DFT results

According to DFT-PBEsol, the (100) surface of Fe3Ni4Ga (I4/mmm) (5.3 Å film) has a DOS near E_F (about ±0.2 eV) of 0.902 states/eV per atom, a spin polarization around the Fermi energy of -60.58 % and a largest local magnetic moment (spin contribution) of 2.988 μB.